Computed values

Compound & System & Functional & Remark & Ea from the adsorbed reactant [eV] \\
\hline
reaction Ru(Me-amd)* → Ru* + Me-amd* on Ru(10-11) & Me-amd: N,N'-dimethylacetamidinate & optB88-vdW//rev-vdW-DF2 & the same calculation in rev-vdW-DF2 missed its lab check & 0.33 \\